{"compound": "Ta(110) slab, initially bare, with O surface coverage of 1.1 atoms per square nanometre", "system": "0.92 nm² cell", "method": "r2SCAN+rVV10", "remark": "from a provisional projection", "mean ICOHP of the intact Ta–Ta back bonds before modification, for surface Ta bonded to 1 O of the added atoms [eV]": -2.38, "mean ICOHP of the intact Ta–Ta back bonds after modification, for surface Ta bonded to 1 added O [eV]": -2.04}